Simulation summary

Q: What does r²SCAN+rVV10 give for AlN(10-10), with one NH2 on each top Al and one H on each top N, after adsorbing 4.3 HF per nm² (surface area of 0.93 nm² per cell) (remark: from a provisional projection)?
A: The pre-modification mean ICOHP of the back bonds to N that survive, at surface Al that becomes bonded to 1 added F is -5.41 eV and the ICOHP_avg,after of retained Al–N back bonds for surface Al coordinated by 1 added F is -5.38 eV.